HSE06 on r2SCAN geometries gives a metal with a share of the trapped electrons at interstitial H (charge -1; with two electrons trapped on metals) in amorphous In-Ga-Zn-O (In:Ga:Zn = 5:1:6) (remark: such values missed their lab check, which had only other elements; a learned potential made the glass; most sites may ionize in a larger cell; some sites aren't minima in HSE06; most sites include a lasting rearrangement of the glass; most sites are probably less stable than at charge +1) a size of the quadrupole coupling C_Q of ¹¹⁵In (mean over the 6 sites where it's bonded to 5 O) of 294 MHz.
LDA on r2SCAN+rVV10 geometries predicts that Zr_Hf at the 180° domain wall on (010) in polar orthorhombic HfO2 (space group Pca2_1) (polar layers in register with the tetragonal pattern kept, +1% biaxial strain normal to the polar axis, 0 charge state, defect at non-polar parent-cell coordinates (0, 0, 0), one defect per 53 Å² wall area, wall motion without O leaving its cation tetrahedron) (remark: not checked against measurements; may be far too low, as this method favours a form midway through the step) has a barrier for the wall to step through the defect (easier direction) of 0.211 eV, a barrier for the wall to step through the defect (harder direction) of 0.241 eV and a barrier for the same area of wall without the defect of 0.255 eV.